r2SCAN meta-GGA predicts that hexagonal barium silver arsenide BaAgAs(10-11) (space group P-6m2) has an E_surf of 0.8 J/m2. r2SCAN meta-GGA gives cubic thorium phosphide Th3P4(100) (space group I-43d) an E_surf of 1.3 J/m2.